Calculated properties

crystal; space group; system; functional; remark; result
wurtzite LiBr; P63mc; at 4.5 GPa; GGA-PBEsol; -; mean electron effective mass 0.38 m_e
C2N2O6Se2; C2/c, #15; on the lattice of C2N2O6S2; r²SCAN+D3(BJ); doubtful; hole mass (harmonic mean over directions) 3.198 m_e